bare β-Si3N4(0001), F atom (bonded to Si of the surface; one of 3 alike) of reacted ClF3 (split into Cl (on N) and 3 × F (on Si)), coverage 0.67 per nm² by r²SCAN+rVV10 (remark: the surface is metastable, as it has a lower form; other products may be lower) => bond length F-Si (to the surface) 1.57 Å, height above the adsorbate-free surface's top heavy atom 1.0 Å
pristine Rh(111) slab, band of the rock of CH3 bonded to Al (mixed with the Al-C stretch of CH3 bonded to Al; 2 modes per cell) at the reacting site before the step Cl* + AlMe2* → AlMe2Cl (earlier: AlMe2Cl monomer dissociates at its bond to Cl), slab model with a cell area of 1.0 nm² by PBEsol (remark: not checked against measurements) => infrared intensity (per cell, field normal to the surface) 1.8 km/mol
Ag solute at the (11-21)[1-100] STGB in hcp Ru, substitutional solute on the Ru site, 2.39 atoms nm⁻² by r²SCAN => shortest Ag-Ru distance 2.59 Å, Bader charge of the Ag solute -0.11 e, expansion normal to the boundary, relative to the clean one 0.04 Å
gas-phase addition Mo((CH3)3CN)2(N(CH3)2)2 + SiH4 → MoH(SiH3NC(CH3)3)((CH3)3CN)(N(CH3)2)2 by r²SCAN-D4//ωB97X-D3(BJ) (remark: not checked against measurements) => reaction enthalpy at 298 K 2.1 kJ/mol
TiCl4 adsorbed on a silicon-terminated C54 TiSi2(111) surface already carrying 3.7 N(CH3)2 per square nanometer, periodic surface cell of 1.36 square nanometres by rev-vdW-DF2 => longest Ti-Cl bond length within the adsorbate 2.23 Å
a-SiO2 at a surface coverage of 4.1 OH/nm², reaction O-H* + SiH3(NiPr2) → O-SiH2(NiPr2)* + H2 (first ligand exchange), computational cell spanning 1.45 nm^2 by HSE06-D3(BJ)//r²SCAN+rVV10 with a ωB97M-V cluster correction (remark: not checked against measurements; one patch of a glass that a learned potential made) => adsorption energy before reaction (negative if bound) -1.18 eV
wurtzite BeO (#186), defect pair of the H interstitial and the H interstitial, charge 0, C3v symmetry, local vibrational mode: the 3rd highest of 3, mainly a rattling of the whole H2 molecule by HSE06 at r²SCAN's lattice => harmonic wavenumber 1196 cm-1
4H-SiC, Ru atom occupying a Si lattice site, 4H, hex. Si site, net charge +1, 1 unpaired spin, 1E+20 defects/cc, excl. free-carrier scattering, orientation avg. by PBEsol (partly with r²SCAN force constants) + T-matrix and Boltzmann transport (remark: the same calculation in r2SCAN missed its lab check on dopants that give free carriers; the defect's scattering is probably a little low; leaves out scattering by the defect's spin or reorientation; rough, as its electronic state depends on the k-points; the force constants are rough; sensitive to a small gap between the defect's levels) => reduction of the lattice thermal conductivity at 300 K 64 %, added thermal resistivity at 300 K 4.1 m K/kW
lone Au ad-atom on Ir(100) by PBEsol (remark: the same calculation in r2SCAN+rVV10 missed its lab check on barriers) => hopping diffusion barrier in the easiest direction 0.647 eV
SiCl3/NiSi2(111) (Si termination, CH3 precoverage 3.5 nm⁻²), periodic surface cell of 1.15 square nanometres by rev-vdW-DF2 => shortest bond from adsorbate Si to surface Si 2.37 Å, Cl-Si bond length within the adsorbate 2.08 Å
the reaction Mo((CH3)3CN)2Cl2* → Mo(CH3C(CH2)(CH3)N)((CH3)3CN)Cl2* + H* on Mo(110) precovered with 2.3 (CH3)3CN per nm², 1.75 nm² cell by r²SCAN+rVV10//rev-vdW-DF2 (remark: the same calculation in rev-vdW-DF2 missed its lab check on clean surfaces' barriers; it may split as it lands) => activation barrier from the adsorbed reactant 0.79 eV
quartz-type GeO2, defect pair of a P atom occupying a Ge lattice site and a Hf atom occupying a Ge lattice site, charge +1, C1 symmetry, local vibrational mode: the highest of 9, mainly a stretch of O-P by PBEsol at r²SCAN's lattice (remark: its lab check passed, but had no case like this) => harmonic wavenumber 1097 cm-1
Si-I, defect pair of a substitutional Sn atom and a substitutional S atom, charge +1, spin 1/2, about C3v symmetry, nucleus: S with 3 Si at 2.41 to 2.42 Å and 1 Sn at 2.65 Å, part of the defect, 2.41 Å from the atom with the most spin by PBEsol on HSE06 geometries (remark: probably depends on the cell's size) => quadrupole coupling eQVzz/h of ³³S 6.51 MHz, net spin on the atom (in its Voronoi cell) 0.048 electrons
MgZnO2 (Pmc2₁) with 12.5% Al substitution for Mg (2.6×10²¹ cm⁻³), ordered alloy, periodic dopants in charge state q = 0, undoped lattice parameters from r2SCAN, w/o SOC by HSE06 on r²SCAN geometries (remark: not checked against measurements) => shift of the valence band edge on doping (aligned at the host's cores) -0.115 eV, spectral weight kept by the valence band edge 93 %, share of the valence band edge on Al 0.3 %, shift of the conduction band edge on doping (aligned at the host's cores) -0.431 eV, spectral weight kept by the conduction band edge 98 %, share of the conduction band edge on Al 2.3 %
added nitrogen atom in amorphous TaC, single-cell result, rate-determining transition state of the easiest path percolating through the periodic cell, local environment C 1.35, Ta 2.01, Ta 2.06 Å, without zero-point energy by r²SCAN (remark: not checked against measurements; a cell of the glass isn't fully settled; the settled glass's own saddles weren't calculated, which makes the barrier unsure; an unconverged hop may be higher; for H in metallic glasses such barriers are mostly above the measured ones; a learned potential made the glass) => activation energy of permeation (per atom, from N2 gas) 1.85 eV, activation energy of diffusion 3.34 eV
amorphous oxide with a metal composition of In:Ga:Zn = 1:3:6, Ga atom (bonded to 4 O; 3.24 Å from the defect) at an O vacancy holding one H (charge -1; as H on metal; the missing O was bonded to 1 Ga and 3 Zn; nearest metals Zn at 1.7 Å, Ga at 1.8 Å, Zn at 2.1 Å, Zn at 2.1 Å and Ga at 3.4 Å) by r²SCAN (remark: not checked against measurements; a learned potential made the glass; it may ionize in a larger cell; metals trap two of the electrons, and in HSE06 such forms are almost never as stable as charge +1; without the cell's charged background, about 0.2 eV higher per unit of positive charge; with the core hole its sign may differ) => initial-state Ga 1s binding-energy shift (relative to its element's mean in the defect-free film) -0.03 eV, initial-state Ga 1s binding-energy shift (relative to the same atom without the defect) -0.04 eV
Ge (#227), ordered alloy formed by replacing 1 out of every 16 Ge atoms with Be, cell formula Ge15Be, SG R3m, charge 0, tensile axis [111], other σij = 0 by r²SCAN (remark: not checked against measurements; earlier instabilities weren't tested) => ideal tensile strength (first peak of the true stress) 15.8 GPa, engineering tensile strain at the peak stress 21.1 %, change in the ideal tensile strength from the pure host's 8.7 %
one Cl atom on free-standing graphene with a single C vacancy whose 3 rim atoms are replaced by N by transition-state theory on HSE06-D3(BJ) on r²SCAN+rVV10 geometries (remark: not checked against measurements; bonds of the sheet break open; the atom probably desorbs more easily than it passes; rough, by a factor of ten or more; no tunnelling) => log10 of the rate of crossing the barrier through the sheet in s⁻¹ (from where it lands, 25 °C) -86.2, log10 of the rate of crossing the barrier through the sheet in s⁻¹ (from where it lands, 400 °C) -31.5
second saddle point on the aqueous OH⁻ cleavage path of the Si-Si bond of Si(SiH3)2(OH)-SiH3 (cluster model of silicon), no further explicit waters, etchant at 1 mol/L, associative path; at this point: Si-Si breaks by ωB97M-V/SMD//B3LYP-D4 => Si-Si Wiberg bond order (bond to the leaving group) 0.51, intrinsic atomic orbital charge on the central Si 0.96 e, intrinsic atomic orbital charge on the leaving Si -0.03 e
cubic ZnS (F-43m) with In at 6.25% of the Zn positions and a dopant density of 1.6 × 10²¹ /cm³, periodic dopants in the neutral charge state, lattice vectors of the r2SCAN-relaxed undoped host, spin-orbit effects omitted by LAK on r²SCAN geometries (remark: not checked against measurements; the conduction band edge is ill-defined) => shift on doping of the lowest level into which the conduction band edge splits (majority spin) -0.794 eV, spectral weight of the lowest level into which the conduction band edge splits (majority spin) 54 %, shift on doping of the second-lowest level into which the conduction band edge splits (majority spin) 0.483 eV, spectral weight of the second-lowest level into which the conduction band edge splits (majority spin) 44 %
Pd_4/1T-SnS2 (monolayer), unreacted with the surface by HSE06+D3(BJ)//r²SCAN+rVV10 (remark: the same calculation in r2SCAN+rVV10 missed its lab check; rests on an intact structure that is metastable against reacting with the surface; the flat form isn't level) => energy of the heaped or upright form less the flat-lying form 1.46 eV
tetragonal (P42/nmc) HfO2 with Ca on 6.25% of the cation sites and Ta on 12.5% of the cation sites, stress-free, one quasi-random Hf26Ta4Ca2O64 cell by LDA (remark: the same calculation in r2SCAN+rVV10 missed its lab check; the tetragonal cell is distorted, and is tetragonal only on average) => energy relative to the polar Pca21 phase 40.6 meV per formula unit
dissociation of adsorbed SiH3CH3 into SiH2CH3* and H* on Ni-terminated δ-Ni2Si(100) (lattice parameters b < a < c) bearing 5.7 Cl atoms per nm², periodic surface cell of 1.05 square nanometres by r²SCAN+rVV10//rev-vdW-DF2 (remark: the same calculation in rev-vdW-DF2 missed its lab check on clean surfaces' barriers; the layer rearranges into a higher form than its reference, and a lower one may exist; the saddle is mainly another motion than the bond's breaking) => reverse activation barrier from the separately adsorbed products 0.55 eV
monoclinic Ga2O3, defect pair of a Ge atom occupying a Ga lattice site and a Be atom occupying a Ga lattice site, charge +1, spin 1/2, on the Ga site with 4 O at a mean 1.84 Å and the Ga site with 4 O at a mean 1.84 Å, about C1 symmetry, nucleus: O with 1 Be at 1.90 Å and 2 Ga at 2.09 to 2.12 Å, with the most spin by HSE06 => isotropic ¹⁷O hyperfine coupling a -52.9 MHz, axial ¹⁷O hyperfine coupling b (A∥ = a + 2b) -133 MHz, quadrupole coupling eQVzz/h of ¹⁷O -14.2 MHz, field-gradient asymmetry η 0.09, net spin on the atom (in its Voronoi cell) 0.916 electrons, net s spin on the atom (in its PAW sphere) 0.013 electrons